{"compound": "sinoite (disilicon dinitride oxide)", "system": "-1% uniaxial strain along [100]", "method": "PET-OMat-S (machine-learned potential)", "energy relative to the unstrained cell [meV/atom]": 1.128, "uniaxial stress, positive in tension [GPa]": -2.898}
{"compound": "Au", "space_group": "Im-3m", "method": "PET-OMAD-S (machine-learned potential)", "elastic constant C11 [GPa]": 155.9, "elastic constant C12 [GPa]": 169.2, "elastic constant C44 [GPa]": 57.32}
{"compound": "TaNbC2", "space_group": "Pmmn, #59", "method": "GGA-PBE", "remark": "doubtful", "density of states within about 0.2 eV of the Fermi level [states/eV per atom]": 0.332}
{"compound": "double perovskite Ba2ScNbO6", "space_group": "Fm-3m, #225", "system": "-0.8% biaxial strain in the (001) plane", "method": "HSE", "calculated smallest direct gap [eV]": 4.231}
{"compound": "MgP2W2O10", "space_group": "P1, #1", "method": "GGA-PBE", "volume [Å³/atom]": 13}
{"compound": "CuBiOTe", "space_group": "P4/nmm, #129", "system": "+1% biaxial strain in the (001) plane, other dimensions held", "method": "GGA-PBEsol", "calculated band gap [eV]": 0.0, "experiment": "unstrained CuBiOTe (P4/nmm): band gap 0.4 eV (approximate value)"}
{"compound": "YLi3", "space_group": "Fm-3m, #225", "method": "PW91", "remark": "without LO-TO splitting", "highest zone-center phonon frequency [cm-1]": 313}
{"compound": "TiTaGeSi3", "space_group": "C222", "system": "-3% biaxial strain in the (010) plane", "method": "PET-OMat-S (machine-learned potential)", "volume [Å³/atom]": 14}